Ba2BiLuO6 (space group C2/m, No. 12) / PBEsol+D3 (remark: doubtful: the result may have an error that comes from the set-up or the analysis) / computed largest Eg near the Fermi energy 1.670 eV
Al2Ru (space group Fddd, No. 70), (010) surface, 6.0 Å thick / PBEsol / WF 4.8 eV
LaPd4Se2 (space group P42/mnm, No. 136), Ba_La center, 1-in-4 replacement / r²SCAN / average DOS within approximately ±0.4 eV of the Fermi level 0.494 states/eV per atom
NiAu7 (space group Fm-3m), Pt substituting for Au (next to 10 Au and 2 Ni), 1 in 28 / WC (remark: doubtful) / average DOS within approximately ±0.4 eV of the Fermi level 0.552 states/eV per atom
B2CaH8 (space group P42/m, No. 84), neutral V_H center (site 3 of 3), cell size N_atoms = 44 / r²SCAN / total spin moment per cell 1 μB / largest atomic spin magnetic moment 0.131 μB
La3Sb5Ti (space group P63/mcm, No. 193), Hf_Ti center, 1-in-4 replacement / PBEsol / substitution energy -0.2 eV
Hg2S3Zn (space group Cmc21, No. 36), (010) surface, 10.5 Å thick / optB88-vdW / electron affinity 5.0 eV
Fe3Ge (space group Pm-3m, No. 221), Ru_Ge center, 1-in-8 replacement / BEEF-vdW (remark: doubtful) / total spin moment per cell 53.87 μB
IrRu3 (space group Imm2, No. 44), (100) surface, 5.4 Å thick / LDA / WF 4.6 eV
Sr3PtGa3Ge2 (space group P-62m), (10-10) surface, 6.2 Å film / HSE12s / computed Eg 0.0 eV
Ag2Au6Mn (space group C2/m, No. 12), (001) surface, 16.4 Å thick / LDA (remark: doubtful: it includes the strain energy of another functional's geometry) / E_surf 1.7 J m-2
AlAs7Ga5In (space group R3m, No. 160), neutral V_Ga center (site 1 of 5), cell size N_atoms = 42 / vdW-DF-cx (remark: doubtful: the moment doesn't fit the electron count, so bands are partly filled on this k-mesh) / computed HOMO-LUMO gap 0.000 eV
Cu2LaNi3 (space group P6/mmm, No. 191) / SCAN+rVV10 / average DOS within approximately ±0.4 eV of the Fermi level 0.665 states/eV per atom
MoRuV (space group P4/nmm, No. 129), (110) surface, 8.5 Å thick / r2SCAN+SOC / average DOS within approximately ±0.2 eV of the Fermi level 0.848 states/eV per atom
CaOCl (space group C2/m), sheet, 3 layers / vdW-DF-C09 / electron affinity 4.8 eV
Fe4NiPt, (110) film, ~8 Å thick, indexed on the ordered crystal's axes / HSE06 / computed Eg 0.0 eV
Pd4Te (space group P-421c, No. 114), (110) surface, 11.4 Å thick / PBEsol / average DOS within approximately ±0.2 eV of the Fermi level 0.896 states/eV per atom
SSeSn, As_S center in a sheet, 1-in-12 replacement / r²SCAN / total spin moment per cell 1 μB / largest atomic spin magnetic moment 0.344 μB
SeSiU (space group I4/mmm, No. 139), Bi_Se center, Bi doping level: 10% / AM05+SOC / average DOS within approximately ±0.4 eV of the Fermi level 1.493 states/eV per atom / total spin moment per cell 10.24 μB / largest atomic spin magnetic moment 1.097 μB / magnitude of the largest atomic orbital magnetic moment 1.572 μB
Au2ClF3 (space group C2, No. 5) / r2SCAN+D3(BJ) / mixing energy relative to AuF2 and AuCl2 in the Cmce structure -6.858 meV/atom
AlMoSb (space group I4mm, No. 107), (100) surface, 3.4 Å thick / HSE06 (remark: doubtful: it includes the strain energy of another functional's geometry) / E_surf 1.8 J m-2
GaGeLaZn2 (space group Imm2, No. 44) / BLYP / average DOS within approximately ±0.2 eV of the Fermi level 0.282 states/eV per atom
Pt2RuSc3 (space group P4/mmm, No. 123), (110) surface, 9.3 Å thick / PBEsol+DMFT / largest screened d-shell local moment in the paramagnetic phase 0.067 μB / largest equal-time local magnetic moment of any d shell 1.441 μB / mass enhancement m*/m 1.042
Ga8GePt6 (space group R-3, No. 148), (10-11) surface, 11.8 Å thick / BEEF-vdW / computed Eg 0.0 eV
BeZn3Te4 (space group P-43m) / PET-MAD-S 1.6 (machine-learned potential) / longitudinal sound speed in the polycrystalline material 3.909 km/s / transverse acoustic velocity vT in polycrystalline form 2.185 km/s / Debye temperature from elastic constants 241.4 K
HfSb2Ta (space group P21, No. 4) / r²SCAN / average DOS within approximately ±0.4 eV of the Fermi level 0.456 states/eV per atom / Voigt–Reuss–Hill shear modulus 66.05 GPa / VRH-averaged elastic modulus E 170.5 GPa / mixing energy relative to HfSb and TaSb in the P213 structure -6.161 meV/atom / Poisson's ratio (Hill) 0.290 / longitudinal sound speed in the polycrystalline material 4.318 km/s
Pb2SeTe (space group I41/amd), (100) surface, 9.4 Å film / PBEsol / E_surf 0.2 J m-2
K2NbO6Sn (space group Fm-3m, No. 225), neutral Nb_Sn center, 40-atom host supercell, chemical potentials taken from the elemental phases / r²SCAN / ΔEf -6.4 eV
MgPb2Sn3Te6 (space group C2/m, No. 12) / PBEsol / bulk modulus B 46 GPa
Hg2S2Se3Te5Zn8 (space group C2, No. 5) / PBEsol / electron effective mass m* 0.06 m0
SiTi3 (space group Pm-3n, No. 223) / r²SCAN / length of lattice vector a 4.989 Å / ρ 4.593 g/cc / average nearest-neighbor distance 2.568 Å / mean bond length at the Ti site for 14-fold coordination 2.899 Å
C11b Cr2Al (space group I4/mmm), V substituting for Cr, 1 in 18 / r²SCAN / substitution energy -0.4 eV